Calculated properties

## clean Rh(111), ordered monolayer of the thiol C4H10S (R-SH → RS* + ½ H2, R = butyl), 4.02 molecules/nm², 1 per cell
r2SCAN+rVV10 on rev-vdW-DF2 geometries results
remark: this kind of calculation missed its lab check; such changes were mostly too negative
change in work function on coating: -1.57 eV

## adsorbate-free TiN(100), ordered monolayer of the phosphonic acid C4H11O3P (R-PO(OH)2 → RPO3H* + ½ H2, R = butyl), 4.48 molecules/nm², 2 per cell
BEEF-vdW on rev-vdW-DF2 geometries results
remark: this kind of calculation missed its lab check; such changes were mostly too negative
change in work function on coating: 0.51 eV

## bare W(110), ordered monolayer of the thiol C12H26S (R-SH → RS* + ½ H2, R = dodecyl), 4.72 molecules per nm², 1 per cell
BEEF-vdW on rev-vdW-DF2 geometries results
remark: this kind of calculation missed its lab check; such changes were mostly too negative
change in work function on coating: -2.16 eV

## clean Cu(100), ordered monolayer of the carboxylic acid C19H38O2 (R-COOH → RCOO* + ½ H2, R = octadecyl), 5.26 molecules/nm², 2 per cell
rev-vdW-DF2 results
remark: this kind of calculation missed its lab check; such changes were mostly too negative
change in work function on coating: -0.82 eV

## clean Ru(0001), ordered monolayer of the carboxylic acid C3H6O2 (R-COOH → RCOO* + ½ H2, R = ethyl), 3.97 molecules/nm², 1 per cell
BEEF-vdW on rev-vdW-DF2 geometries results
remark: this kind of calculation missed its lab check; such changes were mostly too negative
change in work function on coating: -1.47 eV

## adsorbate-free Cu2O(111), ordered monolayer of the sulfonic acid C18H38O3S (R-SO3H → RSO3* + H*, R = octadecyl, H* on a surface anion), 3.23 molecules/nm², 1 per cell
optB88-vdW on rev-vdW-DF2 geometries results
remark: this kind of calculation missed its lab check; such changes were mostly too negative; a non-stoichiometric surface may be more stable; includes a rearrangement of the surface
change in work function on coating (the step in the vacuum level, with no band bending): -0.88 eV

## SiO2(0001) (α-quartz, 9.7 geminal SiOH/nm²), ordered monolayer of the aminosilane C16H21NSi (O-H* + R-SiMe2(NMe2) → O-SiMe2R* + HNMe2, R = biphenyl-4-yl), 3.25 molecules/nm², 2 per cell
rev-vdW-DF2 results
remark: this kind of calculation missed its lab check; such changes were mostly too negative
change in work function on coating (the step in the vacuum level, with no band bending): -1.57 eV

## bare monoclinic HfO2(001), ordered monolayer of the thiol C11H24OS (R-SH → RS* + H*, R = 11-hydroxyundecyl, H* on a surface anion), 3.79 molecules per nm², 1 per cell
r2SCAN+rVV10 on rev-vdW-DF2 geometries results
remark: this kind of calculation missed its lab check; such changes were mostly too negative
change in work function on coating (the step in the vacuum level, with no band bending): -0.96 eV

## bare monoclinic WO3(001) substrate, ordered monolayer of the alcohol C4H10O (R-OH → RO* + H*, R = butyl, H* on a surface anion), 1.84 molecules/nm², 1 per cell
optB88-vdW on rev-vdW-DF2 geometries results
remark: this kind of calculation missed its lab check; such changes were mostly too negative; protons moved, so the layer isn't quite the equation's product
change in work function on coating (the step in the vacuum level, with no band bending): -1.28 eV

## anatase-type TiO2 with a clean exposed (101) plane, ordered monolayer of the amine C18H39N (R-NH2 → RNH2*, R = octadecyl), 2.58 molecules/nm², 1 per cell
rev-vdW-DF2 results
remark: this kind of calculation missed its lab check; such changes were mostly too negative
change in work function on coating (the step in the vacuum level, with no band bending): -1.81 eV

## bare Co(0001), ordered monolayer of the carboxylic acid C12H24O2 (R-COOH → RCOO* + ½ H2, R = undecyl), 4.76 molecules per nm², 1 per cell
rev-vdW-DF2 results
remark: this kind of calculation missed its lab check; such changes were mostly too negative
change in work function on coating: -1.52 eV

## clean Mo(110), ordered monolayer of the amine C18H39N (R-NH2 → RNH2*, R = octadecyl), 4.09 molecules/nm², 2 per cell
r2SCAN+rVV10 on rev-vdW-DF2 geometries results
remark: this kind of calculation missed its lab check; such changes were mostly too negative
change in work function on coating: -2.64 eV

## clean Ir(111), ordered monolayer of the thiol C18H38S (R-SH → RS* + ½ H2, R = octadecyl), 3.93 molecules/nm², 1 per cell
BEEF-vdW on rev-vdW-DF2 geometries results
remark: this kind of calculation missed its lab check; such changes were mostly too negative
change in work function on coating: -1.84 eV

## adsorbate-free α-Al2O3(0001), ordered monolayer of the carboxylic acid C11H5F17O2 (R-COOH → RCOO* + H*, R = 1H,1H,2H,2H-perfluorodecyl, H* on a surface anion), 2.56 molecules/nm², 1 per cell
r2SCAN+rVV10 on rev-vdW-DF2 geometries results
remark: this kind of calculation missed its lab check; such changes were mostly too negative
change in work function on coating (the step in the vacuum level, with no band bending): 0.40 eV

## Si(111) with every atop Si site capped by one H atom, ordered monolayer of the alkene C13H26 (Si-H* + R-CH=CH2 → Si-CH2CH2R*, R = undecyl), 3.13 molecules/nm², 2 per cell
optB88-vdW on rev-vdW-DF2 geometries results
remark: this kind of calculation missed its lab check; such changes were mostly too negative
change in work function on coating (the step in the vacuum level, with no band bending): -0.61 eV